Computed values

In experiments on In0.5Al0.5N (alloy, wurtzite, P63mc), the optical gap is 2.56 eV (film, sputtered on sapphire, degenerate n-type 10^20-10^21 cm-3, Burstein-Moss shifted). According to GW (G0W0@PBE), ordered In0.5Al0.5N (P3m1) has a theoretical direct band gap of 1.234 eV.
At the rev-vdW-DF2 level, SnZnO2 (Pm) (pressure: 1.5 GPa) shows a theoretical direct band gap of 0.430 eV.
In the lab, unstrained ZnTe (sphalerite, F-43m) shows a band gap of 2.2 eV. At the RPBE level, ZnTe (F-43m) (+0.8% uniaxial strain along [001]) shows a theoretical direct band gap of 1.037 eV.
At the GW (G0W0@PBE) level, CsO3Cl (R3m) (biaxial ε_∥ = +1.5%, (11-20) plane) shows a theoretical direct band gap of 8.835 eV.